DFT results

Q: What does r2SCAN give for the Os_{Si} defect in zinc-blende Si0.5Ge0.5 (ordered alloy, q = 0) (remark: metastable, as the same atoms form a lower defect)?
A: The Bader charge of Ge (mean over 4 atoms 2.4 Å from the defect's centre) is -0.10 e and the Bader charge of Si (mean over 12 atoms 3.9 Å from the defect's centre) is 0.33 e.

Q: What does r2SCAN on r2SCAN+rVV10 geometries give for a surface Ge atom (bonded to 3 Ge, and to S of the adsorbate; 0.7 Å below the adsorbate-free surface's top heavy atom) beside intact adsorbed H2S on clean Ge(100)-p(2×2) with buckled dimers (adsorption density 0.78 nm⁻²)?
A: The Bader charge of Ge (ground state) is 0.13 e and the Bader charge of Ge (with the core hole, counting its charge) is -0.10 e.